Within rev-vdW-DF2, the reaction SiBrCl* → SiCl* + Br* on Si-terminated Mo5Si3(110) is found to have a stretched Si-Br bond length in the TS geometry (bond breaking) of 2.73 Å, a magnitude of the imaginary vibrational wavenumber at the saddle point, slab kept rigid of 97 cm-1, a net QTAIM charge on the adsorbate in the transition state of -0.42 e and a ZPVE correction to the forward barrier height of -0.02 eV.